DFT results

Formula, Space group, Method, Result
KMnCmWO6, P2_1, r2SCAN+U, effective mass of electrons along the crystallographic b axis 0.95 m0; electron effective mass along a 1.3 m0
CsKAuH3, P6_3/mmc, DFT (r2SCAN), electron eff. mass (ab plane) 1.6 m0; electron effective mass along c 0.33 m0
Cs2PuO2Cl4, C2/m, r2SCAN+rVV10, effective mass of electrons along the crystallographic b axis 6.5 m0; electron effective mass along c 35 m0
Hg3In4Cl4, Amm2, r2SCAN+rVV10, electron effective mass along a 0.15 m0; effective mass of electrons along the crystallographic b axis 0.38 m0; electron effective mass along c 1.1 m0
NaAlMo2O8, P-3m1, DFT (r2SCAN), electron eff. mass (ab plane) 3.6 m0; electron effective mass along c 6.7 m0
FrV(SO4)2, P-3, r2SCAN+U, electron eff. mass (ab plane) 4.2 m0
Ag2(NH3)(N5)2, P2_1/c, DFT (r2SCAN), electron effective mass in a direction tilted 12 degrees from the c axis 9.8 m0; effective mass of electrons along the crystallographic b axis 16 m0; electron effective mass m* along a direction tilted 12° from the reciprocal axis a* 26 m0
K3SrPu2O9, Cm, DFT (r2SCAN), effective mass of electrons along the crystallographic b axis 3.1 m0; electron effective mass along a 5.5 m0
Tl3Ho3PaS8, R-3m, r2SCAN+rVV10, electron eff. mass (ab plane) 2.1 m0; electron effective mass along c 1.9 m0
Tb-AV-22 (K3TbSi3O8(OH)2), -, DFT (r2SCAN), effective mass of electrons along the crystallographic b axis 0.46 m0; electron effective mass along c 0.50 m0; electron effective mass along a 0.51 m0
La3NdO4Se3, Amm2, DFT (r2SCAN), electron effective mass along a 0.11 m0; effective mass of electrons along the crystallographic b axis 2.3 m0; electron effective mass along c 3.5 m0
C2H10N2O6P2Zn2, P2_1/c, r2SCAN+rVV10, electron effective mass m* along a direction tilted 23° from the reciprocal axis a* 1.1 m0; effective mass of electrons along the crystallographic b axis 1.7 m0; conduction-band effective mass along the [10−1] axis 2.2 m0
Ac2Mn2O3Se2, I4/mmm, DFT (r2SCAN), electron eff. mass (ab plane) 0.81 m0; electron effective mass along c 6.7 m0
Rb2ReBr5Cl, I4mm, r2SCAN+rVV10, electron eff. mass (ab plane) 2.2 m0; electron effective mass along c 1.2 m0
Ga2AlAsSe3, Cm, r2SCAN+rVV10, effective mass of electrons along the crystallographic b axis 0.12 m0; electron effective mass along c 0.12 m0; effective electron mass along a* 0.27 m0
YMgScSe4, Imma, r2SCAN+rVV10, effective mass of electrons along the crystallographic b axis 0.50 m0; electron effective mass along a 0.52 m0; electron effective mass along c 0.53 m0
Ni3O(OH)4, P-3m1, r2SCAN+U+rVV10, electron eff. mass (ab plane) 0.39 m0; electron effective mass along c 0.42 m0
Na2MoS4, P21/m, r2SCAN+rVV10, effective mass of electrons along the crystallographic b axis 0.55 m0; me* (8° from [10−1]) 1.0 m0; me* (19° from [101]) 2.0 m0
Nd3MnGaS7, P6_3, DFT (r2SCAN), electron eff. mass (ab plane) 5.4 m0; electron effective mass along c 1.3 m0
Sr2TiWO6, P-1, r2SCAN+U, me* (5° from [1−10]) 0.43 m0; me* (6° from [110]) 0.47 m0; me* (2° from c*) 3.9 m0
Na2LiVO4, Pmn21, DFT (r2SCAN), electron effective mass along c 12 m0; electron effective mass along a 20 m0
CuCdNp2O8, Cmmm, DFT (r2SCAN), effective mass of electrons along the crystallographic b axis 1.7 m0; electron effective mass along a 2.1 m0
CsCo(SO4)2, P-1, r2SCAN+U, me* (3° from [110]) 32 m0
Rb2Sc2SnS6, C2/m, r2SCAN+rVV10, electron effective mass along a 0.48 m0; effective mass of electrons along the crystallographic b axis 0.50 m0; effective mass of electrons along the ab-plane normal 11 m0